crystal & symmetry & system & theory & remark & result \\
\hline
TeI & - & sheet & r2SCAN meta-GGA & - & EA 4.5 eV \\
Sr₂Pd₂In & C2/c, no. 15 & - & DFT (PBEsol) & - & DOS within ~0.2 eV of E_F 0.418 states/eV per atom \\
HfRu₂IrO₈ & Pmmm, no. 47 & under biaxial strain of +4.5% in the (100) plane & MACE-MPA-0 (machine-learned potential) & - & strain energy E_s 38.09 meV/atom; average in-plane normal stress (+ tensile, − compressive) 11.08 GPa \\
CoTi & Pm-3m & on the lattice of CoFe & DFT (PBE) & doubtful & total magnetic moment per atom 0.3 μB per atom \\